Relaxed structures from a DFT study of the etch step *Zn + *SH + HF(g) + H2O(g) → *Zn-F + H2O(g) + H2S(g) (HF turning SH into H2S, with H2O as the proton's relay) on zinc-blende ZnS(110), with one H2S for each top Zn, a third of them split into SH and H

They can include metastable forms and reference structures, such as a clean host or a free molecule. Learned potentials proposed many of the starting structures, and made any amorphous part.

A slab (FH15OS36Zn30), relaxed in r2SCAN+rVV10 with the first 24 atoms held:
83
Lattice="11.3905 0 0 0 10.7391 0 0 0 25" pbc="T T F"
S 1.895 3.932 6.009
S 5.694 3.935 6.002
S 9.492 3.94 6
S 1.895 9.301 6.009
S 5.688 9.309 6
S 9.487 9.304 6.002
Zn 0.001 4.998 6.58
Zn 3.793 4.993 6.576
Zn 7.592 4.996 6.572
Zn 3.789 10.368 6.58
Zn 7.589 10.366 6.572
Zn 11.387 10.363 6.576
Zn 5.689 2.686 7.943
Zn 9.492 2.686 7.937
Zn 5.689 8.055 7.937
Zn 9.491 8.056 7.943
Zn 1.89 2.691 7.958
Zn 1.901 8.06 7.958
S 3.791 1.343 8.073
S 7.591 1.341 8.067
S 11.386 1.336 8.069
S -0.001 6.712 8.073
S 3.794 6.706 8.069
S 7.59 6.71 8.067
S 1.895 4.003 9.929
S 5.701 4.016 9.898
S 9.491 4.003 9.913
S 1.883 9.378 9.917
S 5.692 9.363 9.915
S 9.488 9.355 9.927
Zn 3.787 5.355 9.984
Zn 7.609 5.365 9.972
Zn 11.387 5.358 9.988
Zn 3.799 10.712 9.973
Zn 7.595 10.715 9.976
Zn 11.363 10.729 9.975
Zn 5.695 2.609 11.726
S 3.782 1.335 11.84
S 11.373 1.371 11.826
S 7.59 6.716 11.848
Zn 1.894 7.991 11.771
S 7.604 1.313 11.871
Zn 1.897 2.732 11.886
Zn 9.465 2.733 11.865
S 3.799 6.699 11.869
S 11.387 6.673 11.899
Zn 5.689 8.094 11.874
Zn 9.508 8.074 11.882
S 5.632 4.119 13.567
S 1.945 9.559 13.577
Zn 11.244 10.71 13.641
Zn 11.363 5.187 13.707
Zn 7.694 5.325 13.676
Zn 7.663 10.564 13.673
Zn 4.022 0.099 13.79
S 9.449 3.91 13.845
Zn 3.578 5.42 13.814
S 5.741 9.323 13.813
S 1.87 3.907 13.858
S 9.533 9.249 13.856
H 5.525 3.256 14.606
H 1.907 8.797 14.688
H 4.315 7.721 15.041
H 6.972 7.791 15.016
H 0.833 2.253 15.157
H 8.298 2.286 15.163
H 10.848 7.638 15.345
H 3.209 2.23 15.453
S 11.281 1.373 15.611
S 7.779 1.158 15.732
S 4.146 1.298 15.726
H 6.483 1.58 15.693
S 3.733 6.698 15.709
S 7.443 6.683 15.671
S 11.319 6.447 15.791
H 1.234 6.837 15.796
H 6.156 6.303 15.94
H 0.748 0.54 16.246
F 1.011 9.371 16.743
H 1.926 9.387 17.136
H 3.653 10.253 17.107
H 3.735 8.695 17.209
O 3.293 9.474 17.579

A slab (FH15OS36Zn30), relaxed in r2SCAN+rVV10 with the first 24 atoms held:
83
Lattice="11.3905 0 0 0 10.7391 0 0 0 25" pbc="T T F"
S 1.895 3.932 6.009
S 5.694 3.935 6.002
S 9.492 3.94 6
S 1.895 9.301 6.009
S 5.688 9.309 6
S 9.487 9.304 6.002
Zn 0.001 4.998 6.58
Zn 3.793 4.993 6.576
Zn 7.592 4.996 6.572
Zn 3.789 10.368 6.58
Zn 7.589 10.366 6.572
Zn 11.387 10.363 6.576
Zn 5.689 2.686 7.943
Zn 9.492 2.686 7.937
Zn 5.689 8.055 7.937
Zn 9.491 8.056 7.943
Zn 1.89 2.691 7.958
Zn 1.901 8.06 7.958
S 3.791 1.343 8.073
S 7.591 1.341 8.067
S 11.386 1.336 8.069
S -0.001 6.712 8.073
S 3.794 6.706 8.069
S 7.59 6.71 8.067
S 1.892 3.994 9.934
S 5.708 4.009 9.906
S 9.488 3.988 9.921
S 1.884 9.388 9.903
S 5.688 9.367 9.919
S 9.49 9.369 9.923
Zn 3.79 5.338 9.969
Zn 11.381 5.349 9.985
Zn 7.614 5.363 9.97
Zn 3.802 10.724 9.98
Zn 7.588 10.72 9.978
Zn 11.366 10.738 9.979
Zn 1.887 7.963 11.717
Zn 5.695 2.631 11.763
S 3.803 6.698 11.835
S 7.601 6.748 11.821
S 3.788 1.344 11.854
S 7.588 1.305 11.884
S 11.389 1.355 11.851
Zn 1.898 2.746 11.914
Zn 9.467 2.706 11.875
S 11.377 6.66 11.898
Zn 5.683 8.102 11.881
Zn 9.523 8.091 11.873
S 1.952 9.484 13.546
S 5.625 4.198 13.57
Zn 7.721 5.339 13.622
Zn 11.348 5.136 13.699
Zn 7.613 10.558 13.686
Zn 11.286 10.693 13.663
Zn 3.992 0.049 13.763
S 9.427 3.883 13.845
Zn 3.514 5.449 13.777
S 1.858 3.892 13.891
S 5.713 9.29 13.852
S 9.527 9.284 13.852
H 2.085 8.614 14.581
H 5.673 3.439 14.682
H 10.642 7.624 15.139
H 8.26 2.286 15.234
H 6.708 7.569 15.193
H 4.372 7.65 15.339
S 7.668 6.702 15.626
S 7.744 1.131 15.747
S 0.179 1.263 15.691
H 1.572 1.295 15.689
S 3.792 1.343 15.657
S 11.184 6.52 15.735
S 3.417 6.753 15.663
H 1.077 6.974 15.676
H 6.47 1.59 15.803
H 6.83 5.836 16.248
H 0.136 0.189 16.504
H 4.091 0.368 16.535
F 6.445 3.991 16.78
H 3.683 3.406 16.868
H 3.822 4.958 16.967
H 5.49 4.021 17.082
O 4.1 4.117 17.385

A slab (FH15OS36Zn30), relaxed in r2SCAN+rVV10 with the first 24 atoms held:
83
Lattice="11.3905 0 0 0 10.7391 0 0 0 25" pbc="T T F"
S 1.895 3.932 6.009
S 5.694 3.935 6.002
S 9.492 3.94 6
S 1.895 9.301 6.009
S 5.688 9.309 6
S 9.487 9.304 6.002
Zn 0.001 4.998 6.58
Zn 3.793 4.993 6.576
Zn 7.592 4.996 6.572
Zn 3.789 10.368 6.58
Zn 7.589 10.366 6.572
Zn 11.387 10.363 6.576
Zn 5.689 2.686 7.943
Zn 9.492 2.686 7.937
Zn 5.689 8.055 7.937
Zn 9.491 8.056 7.943
Zn 1.89 2.691 7.958
Zn 1.901 8.06 7.958
S 3.791 1.343 8.073
S 7.591 1.341 8.067
S 11.386 1.336 8.069
S -0.001 6.712 8.073
S 3.794 6.706 8.069
S 7.59 6.71 8.067
S 1.896 3.998 9.932
S 5.703 4.014 9.901
S 9.493 4.001 9.911
S 1.881 9.385 9.91
S 5.689 9.366 9.912
S 9.49 9.356 9.929
Zn -0.001 5.358 9.989
Zn 3.787 5.352 9.981
Zn 7.612 5.364 9.972
Zn 3.799 10.718 9.978
Zn 7.594 10.712 9.969
Zn 11.361 10.736 9.979
Zn 5.688 2.613 11.736
Zn 1.89 7.982 11.743
S 11.381 1.363 11.842
S 7.593 6.728 11.839
S 3.781 1.331 11.856
S 7.6 1.316 11.858
Zn 1.898 2.745 11.905
Zn 9.469 2.725 11.859
S 3.798 6.703 11.861
S 11.386 6.665 11.905
Zn 5.687 8.097 11.867
Zn 9.519 8.079 11.887
S 5.609 4.144 13.564
S 1.962 9.526 13.576
Zn 7.68 10.566 13.649
Zn 11.373 5.146 13.701
Zn 7.678 5.334 13.661
Zn 11.274 10.709 13.663
Zn 4.038 0.091 13.802
S 9.424 3.916 13.826
Zn 3.521 5.422 13.802
S 5.76 9.326 13.811
S 1.866 3.877 13.886
S 9.548 9.259 13.865
H 5.495 3.311 14.623
H 1.975 8.678 14.626
H 4.383 7.707 15.038
H 6.949 7.795 15.02
H 8.409 2.323 15.066
H 10.801 7.581 15.391
H 6.565 1.71 15.599
S 7.829 1.227 15.672
S 0.015 1.314 15.671
S 3.989 1.336 15.727
H 1.362 1.455 15.711
S 3.726 6.719 15.693
S 7.468 6.699 15.663
S 11.293 6.385 15.8
H 1.199 6.795 15.795
H 6.21 6.287 15.985
H 4.788 0.498 16.415
H 0.023 0.193 16.45
H 3.03 10.138 16.83
H 3.085 8.577 16.927
F 0.264 9.288 17.125
H 1.246 9.303 17.252
O 2.695 9.374 17.334

A slab (FH11S35Zn30), relaxed in r2SCAN+rVV10 with the first 24 atoms held:
77
Lattice="11.3905 0 0 0 10.7391 0 0 0 25" pbc="T T F"
S 1.895 3.932 6.009
S 5.694 3.935 6.002
S 9.492 3.94 6
S 1.895 9.301 6.009
S 5.688 9.309 6
S 9.487 9.304 6.002
Zn 0.001 4.998 6.58
Zn 3.793 4.993 6.576
Zn 7.592 4.996 6.572
Zn 3.789 10.368 6.58
Zn 7.589 10.366 6.572
Zn 11.387 10.363 6.576
Zn 5.689 2.686 7.943
Zn 9.492 2.686 7.937
Zn 5.689 8.055 7.937
Zn 9.491 8.056 7.943
Zn 1.89 2.691 7.958
Zn 1.901 8.06 7.958
S 3.791 1.343 8.073
S 7.591 1.341 8.067
S 11.386 1.336 8.069
S -0.001 6.712 8.073
S 3.794 6.706 8.069
S 7.59 6.71 8.067
S 5.703 4.009 9.902
S 9.494 3.982 9.927
Zn 3.782 5.335 9.939
S 1.879 9.391 9.908
S 5.691 9.378 9.91
S 9.492 9.366 9.911
Zn 11.362 0.015 10.008
S 1.893 3.979 9.953
Zn 7.62 5.348 9.959
Zn 11.387 5.342 9.98
Zn 3.792 10.727 9.985
Zn 7.601 10.726 9.983
Zn 5.715 2.583 11.719
S 3.809 6.748 11.802
S 7.592 6.717 11.817
Zn 1.859 8.015 11.768
S 3.784 1.347 11.853
S 7.611 1.299 11.895
S 11.352 1.325 11.91
Zn 1.842 2.68 11.927
Zn 9.479 2.725 11.907
S 11.387 6.666 11.879
Zn 5.737 8.135 11.875
Zn 9.519 8.084 11.854
Zn 3.577 5.054 13.237
S 1.969 9.543 13.546
S 5.667 4.117 13.599
Zn 11.376 5.212 13.713
Zn 7.759 5.385 13.668
Zn 7.652 10.53 13.708
Zn 4.005 0.101 13.83
S 9.525 9.226 13.819
S 5.717 9.297 13.836
Zn 11.257 0.014 13.862
S 1.851 3.897 13.915
S 9.457 3.936 13.87
H 5.388 3.213 14.596
H 1.971 8.836 14.692
H 6.681 7.788 14.986
H 8.379 2.235 15.19
H 10.426 7.578 15.177
S 4.042 1.532 15.593
H 6.498 1.597 15.595
S 7.492 6.832 15.601
S 7.778 1.138 15.735
H 1.123 1.607 15.734
S 11.097 6.531 15.761
S 0.005 0.885 15.943
H 0.803 7.291 15.961
H 6.448 6.18 16.143
H 4.519 0.636 16.476
H 0.983 10.003 16.503
F 1.465 9.162 16.679
